Simulation summary

Q: What does r²SCAN give for Ra3AgO4 (space group Pmmm)?
A: The net magnetization is 0.00 Bohr magnetons per atom.

Q: What does r2SCAN+U give for NiAlCrO4 (space group P4122)?
A: The ΔH_f is -2.42 eV/atom.

Q: What does GGA-PBEsol give for Ti2Ni5Pt (space group Cmcm)?
A: The V/N is 11.9 Å³ per atom.

Task: estimate the r2SCAN+rVV10 result for hexagonal Ge2Sb2Te5 (space group P-3m1).
Answer: computed difference between the minimum direct gap and the fundamental band gap of the freestanding monolayer 0.10 eV, depth of the highest occupied state below the vacuum level in an isolated layer 5.11 eV, work function difference ΔΦ between the two faces of a free-standing layer 0.00 eV, computed band gap shift of the free-standing single layer relative to the bulk 0.41 eV and isolated-layer net areal moment density m/A 0 μB per nm²

Task: estimate the vdW-DF-cx result for α-ZrNI (space group Pmmn).
Answer: ΔH_f -1.51 eV/atom

Task: estimate the r²SCAN result for VWC2 (space group P63/mmc) (species: Te).
Answer: energy given off on taking up solid Te 0.20 eV per Te atom and first-step mass gain due to Te uptake 98.6 %

Task: estimate the r²SCAN result for CaAuCd (space group P-62m).
Answer: mass density 8.19 g/cm³, cohesive energy (E_coh) 2.86 eV/atom and N(E_F) 0.54 per eV per atom

Q: What does GGA-PBE give for Gd6Mg2Zn (space group Immm)?
A: The net magnetization is 0.00 Bohr magnetons per atom.

Q: What does r²SCAN give for CdTiO3 (space group R3c)?
A: The net magnetization is 0.00 Bohr magnetons per atom.

Q: What does r²SCAN give for LaTa2B2C (space group I4/mmm)?
A: The mass density is 9.77 g/cm³, the energy above the convex hull of competing phases is 453 meV per atom, the cohesive energy (E_coh) is 6.88 eV/atom and the N(E_F) is 0.45 per eV per atom.

Task: estimate the r²SCAN result for AgAuZn2 (space group Fm-3m).
Answer: mass density 11.66 g/cm³, energy above the convex hull of competing phases -11 meV per atom, cohesive energy (E_coh) 2.47 eV/atom and N(E_F) 0.23 per eV per atom

Task: estimate the GGA-PBE result for Rh2CrGe (space group Fm-3m).
Answer: V/N 14.0 Å³ per atom

Task: estimate the r2SCAN+U result for AuVF7 (space group Pm).
Answer: V/N 15.1 Å³ per atom

Q: What does r2SCAN+U give for PbCrO3 (space group Pnma)?
A: The ΔH_f is -1.73 eV/atom.

Task: estimate the r2SCAN+rVV10 result for Li2EuIn2Ge2 (space group R-3m) (remark: the magnetic order is undecided).
Answer: net magnetization 0.00 Bohr magnetons per atom

Task: estimate the r2SCAN fit to orders, Monte Carlo result for spinel ZnCr2Se4.
Answer: T_C (energy-mapping method) 86 K

Q: What does r²SCAN give for RbUF4 (space group P21/m)?
A: The V/N is 16.8 Å³ per atom.

Task: estimate the HSE result for TaSCl3 (space group P-1).
Answer: computed smallest direct gap 2.96 eV

Q: What does r2SCAN+rVV10 give for BaH3BO4 (space group R3)?
A: The B_0 is 69 GPa.

Task: estimate the r²SCAN result for GdCuAl3 (space group I4mm).
Answer: V/N 18.3 Å³ per atom

Q: What does GGA-PBE give for FeTa2O6 (space group P42/mnm)?
A: The mass density is 8.02 g/cm³ and the cohesive energy (E_coh) is 6.86 eV/atom.
Experiment gives it a density of 7.9 g/cm³ (tapiolite, 298 K).

Q: What does r2SCAN+rVV10 give for K3Ag2AuBi2 (space group C2/m)?
A: The ΔH_f is -0.35 eV/atom.

Task: estimate the r²SCAN result for LiAlSiI3Br5 (space group P213).
Answer: ΔH_f -1.01 eV/atom

Task: estimate the PBEsol+DMFT at 600 K, paramagnetic result for RbK2Mn2F7 (space group I4/mmm).
Answer: largest single-axis instantaneous local moment from dynamical mean-field theory 4.92 μB, maximum single-axis long-lived local moment of the paramagnetic phase from DMFT 4.9 μB and E_g (DMFT, paramagnetic) 6.0 eV